Calculations on BaSiP2 (No. 15) with r2SCAN+rVV10 yield a bulk modulus B of 39 GPa.

Calculations on Bi7Zn16GaV8O48 (P1) with HSE yield a theoretical band gap of 3.96 eV.

Calculations on a (130)-oriented surface of Ti4N5 (No. 87) with r2SCAN+rVV10 yield an E_vac − EF of 3.77 eV.

With r²SCAN, we obtain for Ni25Si9 (P3) (no spin) a D_calc of 7.90 g/cm3, a cohesive energy of 5.10 eV per atom and a density of states at the Fermi level of 0.524 per eV per atom.

With r2SCANh, we obtain for HfSr16Ge7O32 (No. 1) (non-spin-polarized) a V/N of 15.1 Å³/atom.

Calculations on a (01-12)-oriented surface of huntite-type LaFe3B4O12 (u: Fe 0.5) with r2SCAN+U with 0.5 eV on Fe yield an E_ads(OH) of 0.74 eV.

With the study of doping limits (r2SCAN+rVV10, against HSE06's band edges), we obtain for In2ZnGeN4 (No. 7) a VBM-referenced Fermi energy at the hole-doping limit of 1.20 eV and a depth of the n-type pinning level below the bottom of the conduction band of -1.19 eV.

With r²SCAN, we obtain for Cr5SiB2 (No. 140) a bulk modulus B of 165 GPa.

Calculations on Ga7Ag16LuB8Se32 (No. 82) with HSE yield a bandgap calculated with spin–orbit coupling (SOC) of 1.88 eV, a D_calc of 5.80 g/cm3 and a ΔE vs. competing phases of 39 meV atom⁻¹.

Calculations on TaTi15Pb16O48 (No. 107) with r²SCAN yield a V/N of 13.1 Å³/atom.

With r2SCANh, we obtain for PbTe8Se7O32 (No. 1) a bandgap calculated with spin–orbit coupling (SOC) of 2.84 eV, a D_calc of 4.92 g/cm3 and a ΔE vs. competing phases of 49 meV atom⁻¹.

Calculations on BiSb2Te4 (No. 166) with rev-vdW-DF2 yield an E_f of -0.09 eV per atom.

Calculations on Bi3Rh4La2 (No. 64) with r²SCAN yield a V/N of 22.1 Å³/atom.

Calculations on Ti6CrCo5 (Cmmm) with r²SCAN yield a crystal elongation from the Wulff construction of 1.01, a flatness of the Wulff construction of 1.01, a Wulff-averaged surface energy of 2.347 J/m2, a formation energy ΔEf for a 5 nm crystallite of -0.072 eV per atom and a Wadell sphericity of the Wulff polyhedron of 0.94.

With the study of doping limits (r2SCAN+rVV10, against HSE06's band edges), we obtain for CdTe a VBM-referenced Fermi energy at the hole-doping limit of -0.25 eV and a depth of the n-type pinning level below the bottom of the conduction band of -0.281 eV.

With r²SCAN, we obtain for a (011)-oriented surface of CuLaS2 (No. 14) an E_surf of 0.55 J/m2.

Calculations on cubic pyrochlore Ta2Pb2O7 with HSE yield a theoretical direct band gap of 2.65 eV and a bandgap calculated with spin–orbit coupling (SOC) of 2.54 eV.

Calculations on a (112)-oriented surface of TlPd5As (No. 123) (sites: 1) with RPA, on RPBE's structures yield an adsorption energy ΔE_ads of H at the random-phase approximation (RPA) level of -0.54 eV, an adsorption energy ΔE_ads of S at the random-phase approximation (RPA) level of -0.96 eV and a RPA adsorption energy of H relative to that of S of 0.42 eV.

With r²SCAN, we obtain for Mn (No. 217) a net spin moment of 0.37 μB per atom.

With r2SCAN+rVV10, we obtain for ScBiS3 (No. 62) a minimum eigenvalue of the hole effective-mass tensor of 0.93 mₑ, a hole effective mass in the heaviest direction of 2.14 mₑ, a magnitude of the exchange splitting of the valence band edge of 0.00 eV and an energy separation between the highest and second-highest valence bands at the VBM k-point of 0.19 eV.

With HSE, we obtain for Hg4SiS6 (No. 9) a theoretical direct band gap of 1.28 eV.

Calculations on Co2Mg3O7 (No. 13) with HSE yield a theoretical band gap of 1.56 eV.

Experiment gives ZnSe (F-43m) a band gap of 2.82 eV (zincblende, direct). Calculations on zinc-blende ZnSe (F-43m) with G₀W₀@r2SCAN yield a one-shot GW band gap of 2.81 eV.

With r2SCANh, we obtain for Ti7Mg16PbO32 (No. 5) a bandgap calculated with spin–orbit coupling (SOC) of 4.64 eV, a D_calc of 3.96 g/cm3 and a ΔE vs. competing phases of 15 meV atom⁻¹.

With r²SCAN, we obtain for Zn4Se3S (R3m) a D_calc of 5.02 g/cm3, a ΔE vs. competing phases of 9 meV atom⁻¹ and a cohesive energy of 2.93 eV per atom.

Calculations on GeMo31S64 (No. 187) with r2SCAN+rVV10 yield a V/N of 18.1 Å³/atom.

Calculations on CoSc (No. 221) with r²SCAN yield a D_calc of 5.58 g/cm3, a ΔE vs. competing phases of -77 meV atom⁻¹, a cohesive energy of 4.67 eV per atom and a density of states at the Fermi level of 0.28 per eV per atom.

Calculations on FeSn16B7F56 (No. 8) with r2SCAN+rVV10 (remark: the magnetic order is undecided) yield a net spin moment of 0.06 μB per atom.

With derived from r2SCAN, and from the RPA on the lowest face (on RPBE's orbitals, with r2SCAN's relaxation), we obtain for BaYPd8B2 (P6/mmm) a Gb/γs with b the interatomic spacing and γs from the RPA of 9.6.

With r²SCAN, we obtain for GaNaSiO4 (No. 173) an E_f of -2.52 eV per atom.

Calculations on a (0001)-oriented surface of Y5Ge3 (No. 193) with RPBE yield a non-dissociative N2 adsorption energy with the RPBE functional of -1.20 eV.

Calculations on Ni7Mn (No. 225) with r²SCAN yield an average energy of a set of vacancies of 1.70 eV.